DFT results

When Ga_As near the Al2O3/In0.5Ga0.5As(001) heterointerface on the cation-terminated face (8.0 Å into the In0.5Ga0.5As from interface 1, the upper cation-terminated (001) face of In0.5Ga0.5As against Al2O3, at a site bonded to 2 Ga + 2 In) is calculated with HSE06 (remark: one site in one model; one charge is only metastable; this method missed its lab check), the ε_vert(-1→-2) − E_VBM(In0.5Ga0.5As) is 1.03 eV, the relaxation energy after the vertical transition from charge -1 to -2 is 0.25 eV, the ε_vert(-2→-1) − E_VBM(In0.5Ga0.5As) is 0.55 eV, the relaxation energy after the vertical transition from charge -2 to -1 is 0.23 eV and the ΔQ (-1/-2) is 3.9 amu^½ Å.
We ran HSE06 on a P vacancy near the interface of pseudomorphic In0.5Ga0.5As on InP(001) (8.2 Å into the InP from interface 1, at a site bonded to 4 In) (remark: one site in one model; a metastable level; this method missed its lab check; includes rebonding) and found that its ε_vert(0→-1) − E_VBM(In0.5Ga0.5As) is 1.03 eV, its relaxation energy after the vertical transition from charge 0 to -1 is 0.54 eV, its ε_vert(-1→0) − E_VBM(In0.5Ga0.5As) is 0.08 eV, its relaxation energy after the vertical transition from charge -1 to 0 is 0.41 eV and its ΔQ (0/-1) is 14.0 amu^½ Å.